DFT results

WSi$_2$ in No. 139, C11b-type structure, tensile axis [101], uniaxial stress state / DFT-r2SCAN / length of the most stretched W–Si bond at 0% tensile strain: 2.612 Å / length of the most stretched W–Si bond at 1% tensile strain: 2.635 Å / length of the most stretched W–Si bond at 2.5% tensile strain: 2.669 Å / length of the most stretched W–Si bond at 5% tensile strain: 2.732 Å / length of the most stretched W–Si bond at 7.5% tensile strain: 2.797 Å / length of the most stretched W–Si bond at 10% tensile strain: 2.866 Å